| Compound | Symmetry | System | Functional | Work function [eV] |
|---|---|---|---|---|
| CdRh2Th2 | No. 127 | (310) slab | r²SCAN+rVV10 | 3.63 |
| As5Y6 | No. 12 | (131) slab | GGA-PBEsol | 3.56 |
| Cu2Ge2La | No. 139 | (102) slab | r²SCAN | 3.38 |
| LaGa2Al2 | I4/mmm | (112) surface | r²SCAN | 3.91 |
| B2CoFe2 | No. 65 | (111) slab | r²SCAN | 5.04 |
| V6AlGe | Pm-3 | (321) surface | r²SCAN | 3.96 |
| Ca2IrO6Rh | No. 12 | (10-1) slab | r²SCAN | 5.27 |
| Ge2MnPd3 | No. 62 | (111) slab | r²SCAN | 4.43 |
| Si3Zr5 | No. 140 | (101) slab | r²SCAN | 3.50 |
| SmZn2 | Imma | (011) surface | r²SCAN | 3.13 |
| N6Y8Zr | No. 148 | (2-1-19) slab | r²SCAN | 2.63 |
| AlC2Ti4 | No. 63 | (001) slab | r²SCAN | 3.97 |
| In3Mg2Y | No. 47 | (110) slab | r²SCAN | 3.74 |
| SrPd2Ga2 | P4/nmm | (112) surface | r²SCAN | 3.52 |
| Heusler MnRh2Sn | - | (110) slab | r²SCAN | 4.59 |
| Au3In4La | No. 123 | (112) slab | GGA-PBEsol | 4.12 |
| Nb2NiSi2 | No. 12 | (311) slab, spin polarisation off | r²SCAN | 4.26 |
| Mg6Au | Cmcm | (130) surface | r²SCAN | 3.80 |
| Te4Ti | No. 124 | (210) slab | r²SCAN+rVV10 | 4.54 |
| LuNi4P2 | P42/mnm | (301) surface, no spin | r²SCAN | 4.16 |
| SnTe2 | P-3m1 | (0001) surface | r²SCAN | 5.36 |
| DyFe2B2 | I4/mmm | (001) surface | r²SCAN | 2.36 |
| V2GaN | P63/mmc | (10-12) surface | r²SCAN | 3.82 |
| Cu2La2Sn | No. 127 | (201) slab | r²SCAN | 3.26 |